Computed values

At the r²SCAN+rVV10 level, amorphous Hf0.63Ti0.2La0.17O1.915 (remark: a learned potential made the glass) shows a density of 7.778 g/cm³, a Young's modulus of 124 GPa, a mean coordination of the cations of 6.37, a mean bond length of 2.161 Å and a formation energy of -3.66 eV/atom.
At the r²SCAN+rVV10 level, amorphous Hf37La31Ta25Si7 oxide (remark: a learned potential made the glass) shows a density of 7.619 g/cm³, a Young's modulus of 106 GPa, a mean coordination of the cations of 6.42, a mean bond length of 2.208 Å and a formation energy of -3.54 eV/atom.
At the r²SCAN+rVV10 level, amorphous La0.58Sr0.42O1.29 (remark: a learned potential made the glass) shows a density of 5.411 g/cm³, a Young's modulus of 58.5 GPa, a mean coordination of the cations of 5.68, a mean bond length of 2.458 Å and a formation energy of -3.34 eV/atom.
At the r2SCAN meta-GGA level, Fe0.67Zr0.2B0.13 glass (remark: a learned potential made the glass) shows a density of 7.180 g/cm³, a mean coordination of 12.0, a mean bond length of 2.640 Å and a formation energy of -0.000462 eV/atom.
At the r²SCAN+rVV10 level, amorphous Ta77Zr23 oxide (remark: a learned potential made the glass) shows a density of 7.093 g/cm³, a Young's modulus of 94.7 GPa, a mean coordination of the cations of 5.78, a mean bond length of 2.000 Å and a formation energy of -3.14 eV/atom.
According to r²SCAN+rVV10, amorphous In0.51Zn0.29Sn0.2O1.46 (remark: a learned potential made the glass) has a density of 6.457 g/cm³, a Young's modulus of 107 GPa, a mean coordination of the cations of 5.19, a mean bond length of 2.097 Å and a formation energy of -1.71 eV/atom.
At the r²SCAN+rVV10 level, glassy 82SiO₂-10GeO₂-8CaO (mol%) (remark: a learned potential made the glass) shows a density of 2.471 g/cm³, a Young's modulus of 64.8 GPa, a mean coordination of the cations of 4.14, a mean bond length of 1.721 Å and a formation energy of -2.87 eV/atom.
At the r²SCAN+rVV10 level, amorphous SiAlOxNy (Si:Al = 72:28, O:N = 77:23) (remark: a learned potential made the glass) shows a density of 2.644 g/cm³, a Young's modulus of 119 GPa, a mean coordination of the cations of 4.07, a mean bond length of 1.702 Å and a formation energy of -2.50 eV/atom.
At the r²SCAN+rVV10 level, amorphous Sn65Ga29In6 oxide (remark: a learned potential made the glass) shows a density of 6.396 g/cm³, a Young's modulus of 138 GPa, a mean coordination of the cations of 5.60, a mean bond length of 2.037 Å and a formation energy of -1.82 eV/atom.
According to r²SCAN+rVV10, amorphous Sn0.54Ga0.23In0.14Zn0.09O1.725 (remark: a learned potential made the glass) has a density of 6.371 g/cm³, a Young's modulus of 128 GPa, a mean coordination of the cations of 5.52, a mean bond length of 2.044 Å and a formation energy of -1.80 eV/atom.
According to r²SCAN+rVV10, amorphous AlSiOxNy (Al:Si = 50:50, O:N = 70:30) (remark: a learned potential made the glass) has a density of 2.893 g/cm³, a Young's modulus of 143 GPa, a mean coordination of the cations of 4.18, a mean bond length of 1.755 Å and a formation energy of -2.44 eV/atom.
At the r²SCAN+rVV10 level, amorphous Si0.59B0.41O1.795 (remark: a learned potential made the glass) shows a density of 2.074 g/cm³, a Young's modulus of 43.3 GPa, a mean coordination of the cations of 3.58, a mean bond length of 1.533 Å and a formation energy of -2.80 eV/atom.
According to r²SCAN+rVV10, amorphous Al66Hf21Si13 oxide (remark: a learned potential made the glass) has a density of 4.556 g/cm³, a Young's modulus of 132 GPa, a mean coordination of the cations of 4.84, a mean bond length of 1.869 Å and a formation energy of -3.28 eV/atom.
At the r²SCAN+rVV10 level, amorphous Si0.76Sr0.24O1.76 (remark: a learned potential made the glass) shows a density of 2.911 g/cm³, a Young's modulus of 60.3 GPa, a mean coordination of the cations of 4.57, a mean bond length of 1.943 Å and a formation energy of -3.08 eV/atom.
At the r2SCAN meta-GGA level, melt-quenched amorphous Fe₆₇Co₁₈B₈P₇ (remark: a learned potential made the glass) shows a density of 7.507 g/cm³, a mean coordination of 12.3, a mean bond length of 2.523 Å and a formation energy of -0.00151 eV/atom.
At the r²SCAN+rVV10 level, amorphous Y0.7Ba0.3O1.35 (remark: a learned potential made the glass) shows a density of 5.186 g/cm³, a Young's modulus of 80.2 GPa, a mean coordination of the cations of 5.91, a mean bond length of 2.415 Å and a formation energy of -3.54 eV/atom.